{"compound": "Ru–ring bond cleavage in Ru(cyclo[CCHCHCHCH])(C2H5)(CO)2* on Ru(10-15) to give adsorbed Ru(C2H5)(CO)2 and adsorbed cyclo[CCHCHCHCH]", "method": "harmonic transition-state theory on r2SCAN+rVV10//rev-vdW-DF2", "remark": "the same calculation in rev-vdW-DF2 missed its lab check on barriers; an adsorbate's ring lies on the surface, and has nearly left its metal", "log₁₀ of the forward rate constant kf (s⁻¹) at 200 °C": 3.8, "log₁₀ of the forward rate constant kf (s⁻¹) at 300 °C": 5.6, "log₁₀ of the forward rate constant kf (s⁻¹) at 400 °C": 6.8}